First-principles data

Task: estimate the DFT (r2SCAN) result for MnInO3 (indium manganite) (R3m).
Answer: D_calc 6.27 g/cm3, signed distance to the hull of all other phases (positive above) 24 meV atom⁻¹ and cohesive energy Ec 4.78 eV per atom